First-principles data

r²SCAN+rVV10 with independent particles and HSE06's gap, where absorption reaches 1 per μm run on CaLi₂Si₄S₄ (P3̄m1, trigonal) finished: optical absorption edge taken at α = 1 μm⁻¹ = 1.61 eV
r²SCAN with independent particles and HSE06's gap, where absorption reaches 1 per μm run on Al₆Au₅HgMg₁₁LiO₂₄ (P1̄, triclinic) (remark: by direct transitions alone, 0.30 eV above the indirect gap) finished: optical absorption edge taken at α = 1 μm⁻¹ = 2.37 eV
r²SCAN+rVV10 with independent particles and HSE06's gap, where absorption reaches 1 per μm run on Cd₉Cs₈Te₁₅ (Cm, monoclinic), gap: HSE06, wavelength: 589, thickness: 500 (remark: by direct transitions alone, 0.20 eV above the indirect gap) finished: optical absorption edge taken at α = 1 μm⁻¹ = 1.21 eV
an independent-particle absorption spectrum (r²SCAN+rVV10, shifted to HSE06's gap) run on potassium triselenide (K₂Se₃) (Immm, orthorhombic) (remark: 0.86 eV above the gap) finished: optical absorption edge taken at α = 1 μm⁻¹ = 2.28 eV
r²SCAN with independent particles and HSE06's gap, where absorption reaches 1 per μm run on HgCuSeI (Pmma, orthorhombic) (remark: by direct transitions alone, 0.12 eV above the indirect gap) finished: optical absorption edge taken at α = 1 μm⁻¹ = 2.00 eV
r²SCAN with independent particles and HSE06's gap, where absorption reaches 1 per μm run on KUS3 (P63/mmc) finished: optical absorption edge taken at α = 1 μm⁻¹ = 1.90 eV
r²SCAN+U with independent particles and r²SCAN+U's gap, where absorption reaches 1 per μm run on YCuO3 (Pnma) finished: optical absorption edge taken at α = 1 μm⁻¹ = 0.82 eV
r²SCAN with independent particles and G0W0's gap, where absorption reaches 1 per μm run on Mg₁₈LuLiSe₁₆S₄ (P3m1, trigonal), gap: G0W0, wavelength: 490, thickness: 500 (remark: by direct transitions alone, 2.89 eV above the indirect gap) finished: optical absorption edge taken at α = 1 μm⁻¹ = 4.56 eV
r²SCAN+U with independent particles and r²SCAN+U's gap, where absorption reaches 1 per μm run on FeMoO3 (R32) (remark: by direct transitions alone, 0.07 eV above the indirect gap) finished: optical absorption edge taken at α = 1 μm⁻¹ = 1.52 eV
r²SCAN+U with independent particles and r²SCAN+U's gap, where absorption reaches 1 per μm run on VTiO₃ (R32, rhombohedral) (remark: by direct transitions alone, 0.20 eV above the indirect gap) finished: optical absorption edge taken at α = 1 μm⁻¹ = 0.98 eV
r²SCAN with independent particles and HSE06's gap, where absorption reaches 1 per μm run on InBS₂ (I4/mcm, tetragonal) (remark: by direct transitions alone, 1.40 eV above the indirect gap) finished: optical absorption edge taken at α = 1 μm⁻¹ = 2.43 eV
r²SCAN with independent particles and HSE06's gap, where absorption reaches 1 per μm run on In4SeS3 (Cc), gap: HSE06, wavelength: 633, thickness: 500 (remark: by direct transitions alone, 0.12 eV above the indirect gap) finished: optical absorption edge taken at α = 1 μm⁻¹ = 2.37 eV
r²SCAN+rVV10 with independent particles and HSE06's gap, where absorption reaches 1 per μm run on Ca₇Sr₄Li₂Si₄S₁₄ (P3̄m1, trigonal) finished: optical absorption edge taken at α = 1 μm⁻¹ = 1.45 eV
r²SCAN+rVV10 with independent particles and G0W0's gap, where absorption reaches 1 per μm run on GaLiSb₄ (F222, orthorhombic) (remark: by direct transitions alone, 0.26 eV above the indirect gap) finished: optical absorption edge taken at α = 1 μm⁻¹ = 1.12 eV
r²SCAN with independent particles and HSE06's gap, where absorption reaches 1 per μm run on NbTaHg₂O₆ (P1, triclinic) (remark: by direct transitions alone, 0.41 eV above the indirect gap) finished: optical absorption edge taken at α = 1 μm⁻¹ = 4.17 eV
r²SCAN+U with independent particles and r²SCAN+U's gap, where absorption reaches 1 per μm run on LuCuO3 (Pnma) (remark: by direct transitions alone, 0.05 eV above the indirect gap) finished: optical absorption edge taken at α = 1 μm⁻¹ = 1.21 eV